GGA-PBEsol run on Hf2ZrCN2 [P3m1], +3% uniaxial strain along [11-20], other dimensions held (remark: without LO-TO splitting) finished: maximum zone-center phonon frequency (no LO-TO splitting) = 601 1/cm
SG4 run on Cu3As [P6322] finished: density of states N(E) averaged over approximately EF ± 0.2 eV = 0.424 states/eV per atom
r²SCAN run on orthorhombic Sr₂BeP₂ [Cmc2₁] finished: lowest zone-centre optic mode frequency (negative when imaginary) = 78.20 1/cm
MACE-MPA-0 (machine-learned potential) run on orthorhombic Ag₂SiS₃ [Cmc2₁] finished: lowest zone-centre optic mode frequency (negative when imaginary) = 22.57 1/cm
PET-MAD-S 1.6 (machine-learned potential) run on trigonal Sn₂GeSTe₂ [P3m1] finished: mean atomic volume = 29.0 Å^3/atom
rSCAN run on tetragonal HfSnS₄ [I4̄] finished: calculated bandgap = 1.89 eV
HISS run on LiInS [Cmcm] finished: mean atomic volume = 22.2 Å^3/atom
DFT-LDA run on rhombohedral LaCoH₆ [R3̄m], under biaxial strain of -1.5% in the (0001) plane finished: strain energy Es = 2.066 meV per atom, ⟨σ∥⟩ (tension positive) = -2.862 GPa
MS-B86bl run on SbGa3N3As [Cm] (remark: doubtful: it includes the strain energy of another functional's geometry) finished: formation energy from the elements = 0.22 eV atom⁻¹
HSE run on BaAuH3 [R3m] finished: formation energy from the elements = -0.37 eV atom⁻¹
HSE run on ZrZnSn [P63/mmc] finished: mean atomic volume = 19.7 Å^3/atom
SevenNet-l3i5 (machine-learned potential) run on monoclinic In₂Al₂N₃Sb [Cm] finished: mean atomic volume = 17.8 Å^3/atom